Computed values

amorphous Ga<sub>2</sub>O<sub>3</sub> (a-Ga<sub>2</sub>O<sub>3</sub>), metal atom (of those within 4 Å) whose 1s level changes most at interstitial H (charge +1)
functional: LAK on r²SCAN geometries
remark: such values missed their lab check; a learned potential made the glass; some sites include a lasting rearrangement of the glass
arithmetic mean of the unsigned ⁷¹Ga quadrupole couplings C_Q (eQV_zz/h) at 31 such gallium sites: 17.8 MHz
lowest absolute value of e²qQ/h (C_Q) for ⁷¹Ga among 31 such sites occupied by gallium: 5.9 MHz
⁷¹Ga nuclear quadrupole coupling constant C_Q (largest absolute value, 31 sites with Ga in that position): 32.3 MHz
1σ variability of the ⁷¹Ga QCC magnitude (C_Q) among 31 Ga sites: 7.2 MHz
mean absolute ⁷¹Ga quadrupolar coupling constant C_Q for the 14 GaO_4 sites: 21.2 MHz
mean absolute ⁷¹Ga quadrupolar coupling constant C_Q for the 14 GaO_5 sites: 15.9 MHz

amorphous InGaZnO4 of low density (5.24 g/cm³), nearest metal to an H on metal at an O vacancy holding one H (charge -1; with two electrons trapped on metals)
functional: LAK on r²SCAN geometries
remark: such values missed their lab check; a learned potential made the glass; some sites may ionize in a larger cell; some sites include a lasting rearrangement of the glass; most sites are probably less stable than at charge +1
arithmetic mean of the unsigned ⁷¹Ga quadrupole couplings C_Q (eQV_zz/h) at 16 such gallium sites: 16.8 MHz
lowest absolute value of e²qQ/h (C_Q) for ⁷¹Ga among 16 such sites occupied by gallium: 4.8 MHz
⁷¹Ga nuclear quadrupole coupling constant C_Q (largest absolute value, 16 sites with Ga in that position): 30.6 MHz
1σ variability of the ⁷¹Ga QCC magnitude (C_Q) among 16 Ga sites: 7.3 MHz
mean absolute value of the quadrupole coupling C_Q of ⁷¹Ga at the 13 sites bonded to 3 O atoms and 1 H atoms: 17.5 MHz

amorphous In-Ga-Zn oxide (In:Ga:Zn = 1:4:1), nearest metal to an H on metal at an O vacancy holding one H (charge -1; with two electrons trapped on metals)
functional: r2SCAN meta-GGA
remark: such values missed their lab check; a learned potential made the glass; some sites may ionize in a larger cell; some sites include a lasting rearrangement of the glass; most sites are probably less stable than at charge +1
arithmetic mean of the unsigned ⁷¹Ga quadrupole couplings C_Q (eQV_zz/h) at 19 such gallium sites: 23.0 MHz
lowest absolute value of e²qQ/h (C_Q) for ⁷¹Ga among 19 such sites occupied by gallium: 8.9 MHz
⁷¹Ga nuclear quadrupole coupling constant C_Q (largest absolute value, 19 sites with Ga in that position): 38.8 MHz
1σ variability of the ⁷¹Ga QCC magnitude (C_Q) among 19 Ga sites: 8.5 MHz
mean absolute value of the quadrupole coupling C_Q of ⁷¹Ga at the 13 sites bonded to 3 O atoms and 1 H atoms: 22.9 MHz
mean absolute value of the quadrupole coupling C_Q of ⁷¹Ga at the 6 sites bonded to 4 O atoms and 1 H atoms: 23.0 MHz